Formula	Symmetry	Case	Theory	Remark	Total spin moment per cell [μB]	Maximum site-projected spin moment [μB]
Hg4Zn2Se3Te3	Pm	As substituting for Te (next to 4 Hg), 1 in 6	r²SCAN0	doubtful	0.001	0.002
Hg3Zn12S3As2Se10	Cm	middle pair	PBEsol	doubtful	0.133	0.025